{"compound": "In2PAs", "space_group": "R3m", "system": "(11-20) surface, 4.2 Å film", "method": "PBE+D3(BJ)", "remark": "doubtful: it includes the strain energy of another functional's geometry", "surface energy [J/m²]": 0.63}
{"compound": "Pt2Se3Te", "space_group": "P3m1, no. 156", "system": "2D slab, 2-layer-thick film", "method": "PBE+D3(BJ)", "remark": "doubtful", "density of states within about 0.2 eV of the Fermi level [states/eV per atom]": 0.239}
{"compound": "FeB4", "space_group": "Pnnm, no. 58", "system": "(010) surface, 5.3 Å thick layer", "method": "DFT (LDA)", "remark": "doubtful: it includes the strain energy of another functional's geometry", "surface energy [J/m²]": 4.52}
{"compound": "Cd6SeSTe4", "space_group": "Cm", "method": "DFT-PBE", "volume [Å³ per atom]": 33.3}
{"compound": "PtSeTe", "space_group": "P-3m1, no. 164", "method": "DFT-PBEsol", "volume [Å³ per atom]": 21.8}
{"compound": "TaNbAsP", "space_group": "Imm2, no. 44", "system": "(010) surface, 6.8 Å thick layer", "method": "DFT-PBE", "surface energy [J/m²]": 2.38}
{"compound": "Ru2PtNi", "space_group": "P4mm, no. 99", "system": "(110) surface, 3.8 Å thick layer", "method": "DFT (r2SCAN)", "remark": "doubtful: it includes the strain energy of another functional's geometry", "surface energy [J/m²]": 2.61}
{"compound": "SnS2", "space_group": "I4_1/amd, no. 141", "system": "point defect In_Sn, 1/8 substitution", "method": "DFT-PBE", "lattice constant a [Å]": 7.464, "lattice constant c [Å]": 10.59, "mean distance from the doped site to its 6 nearest neighbours [Å]": 2.655, "change in volume per atom [%]": 0.398}
{"compound": "CeB6", "space_group": "Pm-3m", "method": "DFT-PBEsol", "energy of formation [eV per atom]": -0.50, "experiment": "formation enthalpy = -351.46 kJ/mol (298 K)"}
{"compound": "NiAs-type SnCu", "space_group": "P63/mmc", "system": "(10-10) surface, 10.6 Å film", "method": "DFT (LDA)", "work function [eV]": 4.61}
{"compound": "InGaAlAs3", "space_group": "Cm", "system": "(010) surface, 8.2 Å film", "method": "HSE06@PBE", "ionization potential [eV]": 5.45}
{"compound": "Al4AsP3O16", "space_group": "I-4, no. 82", "method": "HSE06@PBE", "calculated band gap [eV]": 6.76}